We ran rev-vdW-DF2 on one Pd atom on free-standing monolayer 1H-TaS2 with one S vacancy in the upper face (remark: not checked against measurements) and found that its penetration barrier from above, relative to the landing site is 2.51 eV and its through-sheet diffusion barrier from below, starting at the landing site is 2.35 eV.
We ran RPBE on rev-vdW-DF2 geometries on Ir (single atom) / free-standing pristine 1L 1H-NbS₂ (remark: not checked against measurements; a trap on the path costs more to leave) and found that its energy barrier for passing through the monolayer from the landing site is 2.14 eV.
We ran rev-vdW-DF2 on r2SCAN+rVV10 geometries on a single oxygen atom on a pristine suspended single-layer 1H-MoS₂ membrane (remark: r2SCAN+rVV10 missed the one such barrier measured; bonds of the sheet break open; partly strain, at r2SCAN+rVV10's lattice constant) and found that its energy barrier for passing through the sheet from the landing site is 3.12 eV, its energy at the permeation saddle point (free-atom limit taken as zero) is -0.51 eV and its energy relative to ½ O2 (at the transition state for passing through) is 2.56 eV.
We ran HSE06+rVV10 on r2SCAN+rVV10 geometries on one Cd atom on free-standing graphene with a trivacancy (remark: not checked against measurements; a trap on the path costs more to leave; leaving the opening costs more) and found that its energy barrier for passing through the monolayer from the landing site is 0.19 eV.
When single Re atom on Se-deficient freestanding monolayer 1T-PtSe₂, one Se atom removed from the top surface is calculated with HSE06+rVV10 on r2SCAN+rVV10 geometries (remark: not checked against measurements; from below, a trap on the path costs more to leave), the penetration barrier from above, relative to the landing site is 2.12 eV and the through-sheet diffusion barrier from below, starting at the landing site is 1.21 eV.
We ran r2SCAN+rVV10 on K single atom on suspended monolayer h-BN with a single V_B defect (remark: not checked against measurements) and found that its energy barrier for passing through the monolayer from the landing site is 5.72 eV.
We ran r2SCAN+rVV10 on one Pt atom on a substrate-free 1H-MoTe₂ single layer with an isolated Te vacancy in the upper atomic plane of Te (remark: not checked against measurements; from below, a trap on the path costs more to leave) and found that its penetration barrier from above, relative to the landing site is 3.27 eV and its through-sheet diffusion barrier from below, starting at the landing site is 0.49 eV.
We ran rev-vdW-DF2 on r2SCAN+rVV10 geometries on one Ta atom on free-standing pristine monolayer 1T-PtSe2 (remark: not checked against measurements) and found that its energy barrier for passing through the monolayer from the landing site is 1.11 eV.
When one Cr atom on a substrate-free 1H-WS₂ single layer with an isolated S vacancy in the upper atomic plane of S is calculated with r2SCAN+rVV10 (remark: not checked against measurements; assumes that the spin changes freely), the penetration barrier from above, relative to the landing site is 4.58 eV and the through-sheet diffusion barrier from below, starting at the landing site is 3.31 eV.
We ran RPBE on r2SCAN+rVV10 geometries on one Rh atom on free-standing graphene with a single C vacancy (remark: not checked against measurements; leaving the opening costs more) and found that its energy barrier for passing through the monolayer from the landing site is 3.86 eV.
We ran rev-vdW-DF2 on r2SCAN+rVV10 geometries on K adatom on freestanding O-doped divacancy graphene with 4 O atoms substituted at the vacancy edge (remark: not checked against measurements) and found that its energy barrier for passing through the monolayer from the landing site is 3.30 eV.
We ran rev-vdW-DF2 on r2SCAN+rVV10 geometries on isolated Na atom on a suspended pristine 1T-TiS₂ monolayer (remark: not checked against measurements) and found that its energy barrier for passing through the monolayer from the landing site is 4.30 eV.
When lone palladium atom on a free-standing one-layer 1T-SnS₂ membrane with two S vacancies, one in each face and as near each other as possible is calculated with rev-vdW-DF2 on r2SCAN+rVV10 geometries (remark: not checked against measurements), the energy barrier for passing through the monolayer from the landing site is 1.42 eV.
We ran HSE06+rVV10 on r2SCAN+rVV10 geometries on one V atom on free-standing monolayer 1H-MoS2 with two S vacancies, one in each face and as close as they can be (remark: not checked against measurements) and found that its energy barrier for passing through the monolayer from the landing site is 3.02 eV.
We ran r2SCAN+rVV10 on rev-vdW-DF2 geometries on one Pd atom on free-standing pristine monolayer 1H-NbS2 (remark: not checked against measurements; noisy, as this method makes the sheet falsely magnetic) and found that its energy barrier for passing through the monolayer from the landing site is 3.29 eV.
We ran HSE06+rVV10 on r2SCAN+rVV10 geometries on one Ag atom on free-standing monolayer h-BN with a four-atom hole (one N and its three neighbours) whose 6 rim atoms are replaced by O (remark: not checked against measurements) and found that its energy barrier for passing through the monolayer from the landing site is 0.83 eV.
When single Mg atom on unsupported single-vacancy (SV) graphene, one C removed and the 3 vacancy-edge atoms exchanged for N is calculated with RPBE on r2SCAN+rVV10 geometries (remark: not checked against measurements; leaving the opening costs more), the energy barrier for passing through the monolayer from the landing site is 2.15 eV.
We ran r2SCAN+rVV10 on Zr on pristine free-standing 1L h-BN (single atom) (remark: not checked against measurements; assumes that the spin changes freely) and found that its energy barrier for passing through the monolayer from the landing site is 5.42 eV.
When one W adatom on free-standing monolayer h-BN with a four-atom hole (one N and its three neighbours) whose 6 rim atoms are replaced by O is calculated with rev-vdW-DF2 on r2SCAN+rVV10 geometries (remark: not checked against measurements; assumes that the spin changes freely), the energy barrier for passing through the monolayer from the landing site is 1.08 eV.
When one Mo atom on free-standing monolayer 1H-MoS2 with one S vacancy in the upper face, at 6% biaxial tension is calculated with r2SCAN+rVV10 (remark: not checked against measurements; a trap on the path costs more to leave; assumes that the spin changes freely; leaving the opening costs more), the penetration barrier from above, relative to the landing site is 0.44 eV and the through-sheet diffusion barrier from below, starting at the landing site is 1.13 eV.
When an isolated Li atom on suspended defect-free single-layer h-BN, strained 2% biaxially in tension is calculated with r2SCAN+rVV10 (remark: not checked against measurements), the energy barrier for passing through the monolayer from the landing site is 5.98 eV.
When one Ga atom on free-standing pristine monolayer 1H-MoSe2 is calculated with RPBE on r2SCAN+rVV10 geometries (remark: not checked against measurements), the energy barrier for passing through the monolayer from the landing site is 3.53 eV.
We ran HSE06+rVV10 on r2SCAN+rVV10 geometries on isolated Mn atom on a suspended pristine 1T-PtSe₂ monolayer (remark: not checked against measurements; may not be converged; a trap on the path costs more to leave; assumes that the spin changes freely) and found that its energy barrier for passing through the monolayer from the landing site is 1.44 eV.
When one Rh atom on free-standing monolayer 1H-MoTe2 with two Te vacancies, one in each face and as close as they can be is calculated with HSE06+rVV10 on r2SCAN+rVV10 geometries (remark: not checked against measurements; a trap on the path costs more to leave; leaving the opening costs more), the energy barrier for passing through the monolayer from the landing site is 0.30 eV.